Calculated properties

Formula	Case	Functional	Remark	Result
interstitial oxygen near the interfaces of SiO$_{2}$ on the polar basal faces of 4H-SiC	0.4 Å into the amorphous SiO2 from interface 2, the C face, (000-1), of 4H-SiC against SiO2, bonded to 1 C + 1 Si at charge +1, bonded to 3 Si at charge -2, Fermi level at the VBM of 4H-SiC, against O2 molecules	r2SCAN	one site in one model; not checked against measurements	formation energy (charge +1) 0.07 eV; formation energy (charge 0) -1.26 eV; formation energy (charge -1) 1.86 eV; formation energy (charge -2) 4.24 eV
CH$_{2}$CH$_{2}$I adsorbed on Ru(0001) already carrying 2.9 CH$_{2}$CHCH$_{2}$ adsorbates per square nanometre	slab cell with a surface area of 1.02 nm²	rev-vdW-DF2	this method missed its lab check on clean surfaces; an adsorbed state may be short-lived	formation energy (against CH4(g), HI(g) and H2(g)) 1.00 eV